DFT results

## BaV2O6 (barium metavanadate) in C2/m, #12, (010) surface, 5.6 Å film
PBEsol results
surface energy γ: 0.2 J/m²

## NaTl2AlF6 in Fm-3m, #225, (110) surface, 11.7 Å film
PET-MAD-S 1.6 (machine-learned potential) results
surface energy γ: 0.4 J/m²

## SrAu2ZnSn in I-4m2, (100) surface, 6.6 Å film
r2SCAN+SOC results
remark: doubtful: it includes the strain energy of another functional's geometry
surface energy γ: 0.8 J/m²

## tetragonal yttrium dicarbide in I4/mmm, #139, (001) surface, 12.3 Å film
MACE-MPA-0 (machine-learned potential) results
surface energy γ: 1.5 J/m²

## Zr2TiCu in P4/mmm, #123, (110) surface, 10.8 Å film
PBEsol results
surface energy γ: 1.8 J/m²

## WMo2Ge6 in Fmmm, #69, (100) surface, 4.7 Å film
PBEsol results
surface energy γ: 1.8 J/m²

## HfZrBi in Pnma, #62, (100) surface, 11.2 Å film
PBEsol results
surface energy γ: 1.8 J/m²

## ordered MoGe0.5Si1.5 in P4mm, #99, (110) surface, 6.8 Å film
MACE-MPA-0 (machine-learned potential) results
surface energy γ: 1.9 J/m²